Simulation summary

When tetragonal Ni₂MgO₄ in #91 is calculated with r2SCAN+U, the volume is 9.9 Å³/atom.
When rhombohedral NbCuS₂ in #160 is calculated with optB86b-vdW, the volume is 16.3 Å³/atom.